rev-vdW-DF2 gives the band of the antisymmetric C-H stretch of CH3 bonded to Si (2 modes per cell) at the reacting site after the step SiH3CH3(g) → SiH2CH3* + H* (at an adatom and the nearest rest atom (bare Si and bare Si)) on clean Si(111)-2×2 with adatoms (1.5 nm² cell) (remark: not checked against measurements; the product may have lower forms) an infrared intensity (per cell, field normal to the surface) of 1.8 km/mol.
rev-vdW-DF2 predicts that the band of the torsion of OH bonded to Si (one mode per cell) at the reacting site before the step O-H* + O-SiMe2(NMe2)* → (O)2SiMe2* + HNMe2 (earlier: SiMe2(NMe2)2 binds at O-H and loses NMe2 as HNMe2) on SiO2 (amorphous, surface OH: 4.1 nm⁻²) (lateral cell size 1.5 nm²) (remark: not checked against measurements; one small patch, and a learned potential made the glass) has an infrared intensity (per cell, field normal to the surface) of 1.1 km/mol.